Task: estimate the r2SCAN+rVV10 result for a Cl atom (bonded to 3 Mo of the surface) of reacted HCl (split into Cl (on Mo) and H (on Mo)) on Mo(110), with half a layer of O in threefold hollows (2×1) (coverage 0.89 per nm²) (remark: other products may be lower).
Answer: shortest bond length Cl-Mo (to the surface) 2.49 Å, longest bond length Cl-Mo (to the surface) 2.61 Å and height above the adsorbate-free surface's top heavy atom 0.8 Å